Calculated properties

When Co3AlCu3 (Imm2) is calculated with EAM (force field), the bulk modulus B0 is 106 GPa.
We ran DFT-r2SCAN on In3Al3P2N3Sb (Pmm2) (+0.5% isotropic strain within the (100) plane) and found that its atomic volume is 18.4 Å³ per atom.
When RhBaO6Br (P312) is calculated with AM05, the theoretical lowest direct band-gap energy E_dir is 0.772 eV.
When Ni2F5 (C2/c) is calculated with PET-OMat-S (machine-learned potential), the atomic volume is 11.4 Å³ per atom.